r²SCAN run on In7 Ir3 (No. 229) finished: ε_2^inter(0.5 eV) = 106, ε_2^inter(0.75 eV) = 52, ε_2^inter(1 eV) = 24, ε_2^inter(1.25 eV) = 13, ε_2^inter(1.5 eV) = 11, ε_2^inter(2 eV) = 12
r²SCAN run on Ag1 Mn1 O1 Se1 (No. 129) finished: ε_2^inter(0.5 eV) = 35, ε_2^inter(0.75 eV) = 15, ε_2^inter(1 eV) = 6.5, ε_2^inter(1.25 eV) = 3.5, ε_2^inter(1.5 eV) = 2.4, ε_2^inter(2 eV) = 0.28
r²SCAN run on In1 Mg1 Sn1 (No. 10) finished: ε_2^inter(3 eV) = 9.8, ε_2^inter(5 eV) = 2.0
r²SCAN run on Sc5Sb4As (I4/mmm) finished: ε_2^inter(0.5 eV) = 6.9, ε_2^inter(0.75 eV) = 4.1, ε_2^inter(1 eV) = 13, ε_2^inter(1.25 eV) = 17, ε_2^inter(1.5 eV) = 17, ε_2^inter(2 eV) = 16